| compound | symmetry | case | lab value | theory | result |
|---|---|---|---|---|---|
| Tl2ZnF4 | I4/mmm | -2% biaxial strain in the (001) plane | - | r²SCAN | optical absorption threshold at 10 per micron 4.163 eV; R at 589 nm 10.49 %; index of refraction n for 589 nm light 1.958; optical extinction coefficient at a wavelength of 589 nm 0.000; index of refraction n for 193 nm light 1.868; optical extinction coefficient at a wavelength of 193 nm 0.804 |
| ordered Mg0.5Zn0.5GaAlO4 | #44 | - | - | r2SCAN+D4 | optical absorption threshold at 10 per micron 5.436 eV; R at 589 nm 8.431 %; index of refraction n for 589 nm light 1.818; optical extinction coefficient at a wavelength of 589 nm 0.000; index of refraction n for 193 nm light 2.037; optical extinction coefficient at a wavelength of 193 nm 0.263 |
| SrMg3Ge8O20 | Pm | - | - | GGA-PBEsol | optical absorption threshold at 10 per micron 4.261 eV; R at 589 nm 11.98 %; index of refraction n for 589 nm light 2.059; optical extinction coefficient at a wavelength of 589 nm 0.000; index of refraction n for 193 nm light 2.198; optical extinction coefficient at a wavelength of 193 nm 0.588 |
| RhGeS | #14 | at the lattice parameters of RhSnS | - | HSE | optical absorption threshold at 10 per micron 0.853 eV; R at 589 nm 48.57 %; index of refraction n for 589 nm light 4.484; optical extinction coefficient at a wavelength of 589 nm 2.192; index of refraction n for 193 nm light 1.233; optical extinction coefficient at a wavelength of 193 nm 2.046 |
| coesite (SiO2) | C2/c | -1% biaxial strain in the (100) plane | unstrained SiO2 (moganite, C2/c): refractive index 1.52 (at 589 nm, mean index) | GW (G0W0 from r2SCAN) | optical absorption threshold at 10 per micron 10.71 eV; R at 589 nm 4.154 %; index of refraction n for 589 nm light 1.512; optical extinction coefficient at a wavelength of 589 nm 0.000; index of refraction n for 193 nm light 1.582; optical extinction coefficient at a wavelength of 193 nm 0.000 |
| Nb3KRb2O9 | #156 | at 6 GPa | - | revPBE0 | optical absorption threshold at 10 per micron 5.361 eV; R at 589 nm 13.21 %; index of refraction n for 589 nm light 2.142; optical extinction coefficient at a wavelength of 589 nm 0.000; index of refraction n for 193 nm light 2.730; optical extinction coefficient at a wavelength of 193 nm 1.135 |
| TaLu2LaO7 | #63 | biaxial ε∥ = -0.75%, (001) plane | - | HSE | optical absorption threshold at 10 per micron 5.941 eV; R at 589 nm 11.82 %; index of refraction n for 589 nm light 2.048; optical extinction coefficient at a wavelength of 589 nm 0.000; index of refraction n for 193 nm light 2.785; optical extinction coefficient at a wavelength of 193 nm 0.513 |
| chalcopyrite-type CuPN2 | - | - | - | r²SCAN | optical absorption threshold at 10 per micron 3.501 eV; R at 589 nm 19.10 %; index of refraction n for 589 nm light 2.552; optical extinction coefficient at a wavelength of 589 nm 0.000; index of refraction n for 193 nm light 2.178; optical extinction coefficient at a wavelength of 193 nm 1.002 |
| AgYS2O8 | C2/m | on the lattice of AgInS2O8 | - | GGA-PBEsol | optical absorption threshold at 10 per micron 5.932 eV; R at 589 nm 7.876 %; index of refraction n for 589 nm light 1.780; optical extinction coefficient at a wavelength of 589 nm 0.000; index of refraction n for 193 nm light 2.299; optical extinction coefficient at a wavelength of 193 nm 0.467 |
| LuTiNO2 | Imma | - | - | mBJ | optical absorption threshold at 10 per micron 2.285 eV; R at 589 nm 26.26 %; index of refraction n for 589 nm light 3.075; optical extinction coefficient at a wavelength of 589 nm 0.274; index of refraction n for 193 nm light 2.196; optical extinction coefficient at a wavelength of 193 nm 0.994 |
| TiSeS4 | P2/m | -3.6% biaxial strain in the (100) plane | - | r²SCAN | optical absorption threshold at 10 per micron 1.127 eV; R at 589 nm 34.48 %; index of refraction n for 589 nm light 2.777; optical extinction coefficient at a wavelength of 589 nm 1.639; index of refraction n for 193 nm light 1.030; optical extinction coefficient at a wavelength of 193 nm 2.200 |
| CdPb3Se4 | #38 | at 2 GPa | - | HSE | optical absorption threshold at 10 per micron 1.885 eV; R at 589 nm 47.77 %; index of refraction n for 589 nm light 5.233; index of refraction n for 193 nm light 1.184; optical extinction coefficient at a wavelength of 193 nm 1.975 |
| Cd2As2O7 | P-1 | on the lattice of Mg2As2O7 | - | HSE | optical absorption threshold at 10 per micron 5.469 eV; R at 589 nm 9.037 %; index of refraction n for 589 nm light 1.860; optical extinction coefficient at a wavelength of 589 nm 0.000; index of refraction n for 193 nm light 2.138; optical extinction coefficient at a wavelength of 193 nm 0.345 |
| O | Cmcm | - | O2 (solid): refractive index 1.25 (4 K) | rev-vdW-DF2 | optical absorption threshold at 10 per micron 1.249 eV; R at 589 nm 47.62 %; index of refraction n for 589 nm light 3.253; optical extinction coefficient at a wavelength of 589 nm 2.599; index of refraction n for 193 nm light 0.268; optical extinction coefficient at a wavelength of 193 nm 2.570 |
| moissanite-6H (silicon carbide) | - | sheared by +1.5% between the [1-100] and [11-20] axes | unstrained SiC (6H, P63mc): refractive index 2.58 | HSE | optical absorption threshold at 10 per micron 5.683 eV; R at 589 nm 18.48 %; index of refraction n for 589 nm light 2.508; optical extinction coefficient at a wavelength of 589 nm 0.000; index of refraction n for 193 nm light 3.634; optical extinction coefficient at a wavelength of 193 nm 0.490 |
| AlBi2S4I | #12 | biaxial ε∥ = +2%, (001) plane | - | SOGGA11-X | optical absorption threshold at 10 per micron 4.473 eV; R at 589 nm 20.47 %; index of refraction n for 589 nm light 2.653; optical extinction coefficient at a wavelength of 589 nm 0.000; index of refraction n for 193 nm light 2.554; optical extinction coefficient at a wavelength of 193 nm 2.696 |
| Al2Zn3S5Se | #146 | - | - | GGA-PBEsol | optical absorption threshold at 10 per micron 3.497 eV; R at 589 nm 21.27 %; index of refraction n for 589 nm light 2.712; optical extinction coefficient at a wavelength of 589 nm 0.000; index of refraction n for 193 nm light 2.443; optical extinction coefficient at a wavelength of 193 nm 2.112 |
| Au2SrGeS4 | #23 | - | - | r²SCAN | optical absorption threshold at 10 per micron 2.779 eV; R at 589 nm 22.65 %; index of refraction n for 589 nm light 2.816; optical extinction coefficient at a wavelength of 589 nm 0.028; index of refraction n for 193 nm light 2.291; optical extinction coefficient at a wavelength of 193 nm 1.633 |
| chalcopyrite CuBSe2 | I-42d | -4.5% biaxial strain in the (001) plane | - | HSE | optical absorption threshold at 10 per micron 3.604 eV; R at 589 nm 23.72 %; index of refraction n for 589 nm light 2.899; optical extinction coefficient at a wavelength of 589 nm 0.000; index of refraction n for 193 nm light 2.392; optical extinction coefficient at a wavelength of 193 nm 1.862 |
| 4H-tin disulfide | - | +2% uniaxial deformation along [11-20] | unstrained SnS2 (P-3m1): refractive index 2.16 (at 589 nm, least principal value) | r2SCAN+D3(BJ) | optical absorption threshold at 10 per micron 2.676 eV; R at 589 nm 26.08 %; index of refraction n for 589 nm light 3.087; optical extinction coefficient at a wavelength of 589 nm 0.038; index of refraction n for 193 nm light 2.443; optical extinction coefficient at a wavelength of 193 nm 2.377 |
| bismuth antimonate | #65 | - | - | DD-r2SCANH | optical absorption threshold at 10 per micron 3.562 eV; R at 589 nm 15.69 %; index of refraction n for 589 nm light 2.312; optical extinction coefficient at a wavelength of 589 nm 0.000; index of refraction n for 193 nm light 2.157; optical extinction coefficient at a wavelength of 193 nm 0.784 |
| NaKRbP | #186 | - | - | HSEsol | optical absorption threshold at 10 per micron 2.059 eV; R at 589 nm 28.90 %; index of refraction n for 589 nm light 3.218; optical extinction coefficient at a wavelength of 589 nm 0.560; index of refraction n for 193 nm light 0.729; optical extinction coefficient at a wavelength of 193 nm 1.000 |
| N | C2221 | - | N2 (solid): refractive index 1.22 (4 K) | HSE06+D3 | optical absorption threshold at 10 per micron 10.67 eV; R at 589 nm 2.144 %; index of refraction n for 589 nm light 1.343; optical extinction coefficient at a wavelength of 589 nm 0.000; index of refraction n for 193 nm light 1.418; optical extinction coefficient at a wavelength of 193 nm 0.000 |
| HfZrPtS3Se3 | Cm | - | - | rev-vdW-DF2 | optical absorption threshold at 10 per micron 1.264 eV; R at 589 nm 43.58 %; index of refraction n for 589 nm light 3.785; index of refraction n for 193 nm light 1.824; optical extinction coefficient at a wavelength of 193 nm 1.891 |
| YAgS2 | #160 | - | - | TASK | optical absorption threshold at 10 per micron 3.582 eV; R at 589 nm 17.35 %; index of refraction n for 589 nm light 2.428; optical extinction coefficient at a wavelength of 589 nm 0.000; index of refraction n for 193 nm light 2.586; optical extinction coefficient at a wavelength of 193 nm 1.178 |
| TaCsAs2O8 | #12 | - | - | GGA-PBEsol | optical absorption threshold at 10 per micron 4.160 eV; R at 589 nm 10.41 %; index of refraction n for 589 nm light 1.953; optical extinction coefficient at a wavelength of 589 nm 0.000; index of refraction n for 193 nm light 1.696 |
| molybdenum diselenide | #187 | - | MoSe2 (2H, P63/mmc): refractive index 4.93 (at 590 nm, Kramers-Kronig reflectivity) | rev-vdW-DF2 | optical absorption threshold at 10 per micron 1.694 eV; R at 589 nm 46.59 %; index of refraction n for 589 nm light 4.924; optical extinction coefficient at a wavelength of 589 nm 1.335; index of refraction n for 193 nm light 1.145; optical extinction coefficient at a wavelength of 193 nm 1.793 |
| RhNaCs2F6 | #225 | - | - | GGA-PBEsol | optical absorption threshold at 10 per micron 5.151 eV; R at 589 nm 6.939 %; index of refraction n for 589 nm light 1.715; optical extinction coefficient at a wavelength of 589 nm 0.018; index of refraction n for 193 nm light 2.377; optical extinction coefficient at a wavelength of 193 nm 1.737 |
| orthorhombic perovskite calcium zirconate | - | +1.6% uniaxial deformation along [010] | unstrained CaZrO3 (orthorhombic perovskite, Pnma): refractive index 2.06 (at 589 nm, greatest principal value) | GGA-PBEsol | optical absorption threshold at 10 per micron 4.377 eV; R at 589 nm 15.05 %; index of refraction n for 589 nm light 2.268; optical extinction coefficient at a wavelength of 589 nm 0.000; index of refraction n for 193 nm light 2.033; optical extinction coefficient at a wavelength of 193 nm 1.503 |
| ordered LuMo0.5W0.5N3 | #146 | - | - | GGA-PBEsol | optical absorption threshold at 10 per micron 1.609 eV; R at 589 nm 46.13 %; index of refraction n for 589 nm light 4.524; index of refraction n for 193 nm light 2.293; optical extinction coefficient at a wavelength of 193 nm 1.655 |
| HgZn5Se3Te3 | #156 | at 1.5 GPa | - | HSE | optical absorption threshold at 10 per micron 3.273 eV; R at 589 nm 23.29 %; index of refraction n for 589 nm light 2.854; optical extinction coefficient at a wavelength of 589 nm 0.168; index of refraction n for 193 nm light 2.320; optical extinction coefficient at a wavelength of 193 nm 2.169 |
| ZnCd5SSe5 | #156 | - | - | PBE0 | optical absorption threshold at 10 per micron 3.572 eV; R at 589 nm 18.23 %; index of refraction n for 589 nm light 2.490; optical extinction coefficient at a wavelength of 589 nm 0.002; index of refraction n for 193 nm light 2.438; optical extinction coefficient at a wavelength of 193 nm 1.630 |